Calculated properties

formula; symmetry; case; method; remark; result
H3PO4-induced Ti–N bond rupture in the oxidized titanium nitride surface model Ti(OH)3-NH2 under aqueous conditions; -; pathway with the entering group first bound to the metal, at 1 M etchant with 3 more explicit waters; ωB97M-V/C-PCM//B3LYP-D4; "this method missed its lab check; includes the metal's uptake of water; the metal may hold too few waters"; Gibbs energy of the product complex relative to the separated reactants (25 °C) -64.4 kJ/mol
α-cristobalite SiO2(101) with 4.9 single silanols per nm²; -; "C atom (in C2H7AlN; bonded to 3 H and C) of the adsorbed product of the step O-AlEt2* + NH3 → O-AlEt(NH2)* + C2H6 (earlier: AlEt3 monomer binds at O-H and loses Et as C2H6), coverage 0.61 per nm²"; r2SCAN+rVV10; the product may have lower forms; "bond length C-H 1.09 Å; bond length C-C 1.54 Å; height above the adsorbate-free surface's top heavy atom 1.8 Å"
ZrSi; Cmcm; 0.2 at.% excess Si; PBEsol + transition-state theory with r2SCAN vibrations; "the same calculation in r2SCAN missed its lab check on diffusion in compounds; a lower path may exist"; "Arrhenius activation energy at 300 °C of the net-transport (not tracer) diffusivity of Zr (along a) 3.49 eV; log10 of the net-transport (not tracer) diffusivity of Zr in cm²/s at 100 °C (along a) -52.6; log10 of the net-transport (not tracer) diffusivity of Zr in cm²/s at 300 °C (along a) -36.2; log10 of the net-transport (not tracer) diffusivity of Zr in cm²/s at 400 °C (along a) -31.6"
gaseous Ir(hfac)(CO); -; name: carbonyl(hexafluoroacetylacetonato)iridium; ωB97M-V//ωB97X-D3(BJ); -; "change in the cation's energy on relaxing from the neutral's geometry -0.17 eV; change in the anion's energy on relaxing from the neutral's geometry -0.42 eV"
HfO2 in the tetragonal P42/nmc structure with Bi replacing 12.5% of the cations, charge-balanced by vacancies on 3.12% of the O sites; -; stress-free, Hf28Bi4O62 SQS supercell, one configuration; r2SCAN+rVV10; "not checked against measurements; the tetragonal cell is distorted, and is tetragonal only on average"; "Hill bulk modulus 197 GPa; Hill shear modulus 69 GPa"
bare ruthenium(0001); -; "reaction nPrCOOH → C4H7O2* + H* (by O-H scission; nPrCOOH = butanoic acid), cell footprint 1.01 nm², gas pressure set to 10 Pa"; transition-state theory on optB88-vdW//r2SCAN+rVV10; "r2SCAN+rVV10 missed its lab check on sticking probabilities; assumes that the H is carried off; with estimated vibrations"; "log10 of the net rate per site in s⁻¹, ignoring competing reactions (150 °C) 4.4; log10 of the net rate per site in s⁻¹, ignoring competing reactions (250 °C) 4.4; log10 of the net rate per site in s⁻¹, ignoring competing reactions (350 °C) 4.3; log10 of the net rate per site in s⁻¹, ignoring competing reactions (450 °C) 4.3"
a-InGaZnO4 at a low density of 4.75 g/cm³; -; "In atom (with a share of the trapped electrons; neighbours O at 2.11, 2.15, 2.20 and 2.24 Å; nearest metal Ga at 2.88 Å; 1.74 Å from the defect) at an O vacancy (charge 0; the missing O was bonded to 2 In and 1 Ga; nearest metals Ga at 1.4 Å, In at 1.7 Å, In at 2.3 Å, Ga at 3.3 Å and Zn at 3.8 Å)"; HSE06 on r2SCAN geometries; "such values missed their lab check, which had only other elements; a learned potential made the glass; the sign means little, as η is near 1"; "quadrupole coupling C_Q of ¹¹⁵In 132 MHz; field-gradient asymmetry η 0.95"
a-InGaZnO (In:Ga:Zn = 1:1:2); -; "O atom (bonded to 2 In and 2 Zn; 3.68 Å from the defect) at interstitial H (charge +1; as a hydroxyl; nearest metals Zn at 2.3 Å, In at 2.6 Å, In at 2.8 Å, Ga at 2.8 Å and Zn at 3.3 Å)"; HSE06 on r2SCAN geometries; "such values missed their lab check; a learned potential made the glass"; quadrupole coupling C_Q of ¹⁷O -2.67 MHz
HfO2(-111) (monoclinic, hydroxylated, 2.3 terminal OH nm⁻² + 2.3 bridging OH nm⁻²); -; "surface O atom (bonded to 3 Hf, and to Cl of the adsorbate; 1.1 Å below the adsorbate-free surface's top heavy atom) beside intact adsorbed ClF3, areal coverage of 0.76 per square nanometer"; PBEsol ΔSCF on r2SCAN+rVV10 geometries; "its lab check passed, but had no case like this; partly dissociated, with a bond stretched by over 18%; at best metastable, as a reacted form is lower"; "core-level O 1s binding energy (from the vacuum level of the adsorbate-free surface, calibrated to one measured line) 536.27 eV; core-level O 1s binding-energy shift (relative to the substrate's own line) 0.92 eV"
the reaction Rh(C2H4)2(acac)(g) + 43/4 O2(g) → Rh(s) + 7 CO2(g) + 2 CO(g) + 15/2 H2O(g); -; acac: acetylacetonate; ωB97M(2) with measured sublimation enthalpies; the same calculation in ωB97M-V missed its lab check; reaction enthalpy at 298 K -45.94 eV
gas-phase dissociation GeMe3Cl⁺ → GeMe2Cl⁺ + CH3; -; -; ωB97M-V//ωB97X-D3(BJ); not checked against measurements; dissociation energy at 0 K 0.77 eV
Ti(NH2)I(ads) → Ti(NH)I(ads) + H(ads) on TiN(100) with mixed N/Ti termination; -; -; r2SCAN+rVV10//rev-vdW-DF2; this method puts whole depositions too far uphill; reaction energy (each species adsorbed separately) 0.48 eV
clean surface of Al2O3 in the amorphous phase; -; Cl atom (bonded to Al of the surface) of reacted TiCl4 (split into Cl3Ti (on Al and O) and Cl (on Al)), areal coverage of 0.90 per square nanometer; r2SCAN ΔSCF on r2SCAN+rVV10 geometries; "its lab check passed, but had no case like this; one small patch, and a learned potential made the glass; other products may be lower"; core-level Cl 2p3/2 binding energy (from the vacuum level of the adsorbate-free surface, calibrated to one measured line) 204.25 eV
Si(001) 2×1 surface without co-adsorbates; -; "reaction GeH3* → GeH2* + H* (decomposition of an adsorbed fragment; the group's H moves to a surface Si atom that is three or more bonds from its site, and its Ge atom bonds to a surface Si atom that is two bonds from its site) at the two atoms of one dimer (Si-GeH3 and Si-H), surface cell area 2.36 nm²"; HSE06-D3(BJ)//r2SCAN+rVV10; "not checked against measurements; the path was followed in a higher electronic state"; reaction energy -0.69 eV
isolated neutral O–V diatomic system; -; lowest electronic state found, classical scattering, repulsive part of the potential, V projectile on a stationary O target, lab-frame energy; scalar-relativistic r2SCAN; not checked against measurements; "nuclear stopping cross section (at 418 eV) 297 eV Å²; nuclear stopping cross section (at 1255 eV) 540 eV Å²; nuclear stopping cross section (at 4184 eV) 877 eV Å²; nuclear stopping cross section (at 12552 eV) 1080 eV Å²"
N on O's site in amorphous In-Ga-Zn oxide (In:Ga:Zn = 3:1:2); -; at an O site originally bonded to Ga at 1.88 Å, Zn at 2.01 Å, In at 2.10 Å, In at 2.16 Å, Fermi level at the conduction band minimum, against ½N2 and ½O2; r2SCAN meta-GGA; "a learned potential made the glass; not checked against measurements, and a related check on crystals missed; one site in one model; may include the glass's own relaxation"; "formation energy (charge +1) 4.64 eV; formation energy (charge -1) 3.86 eV"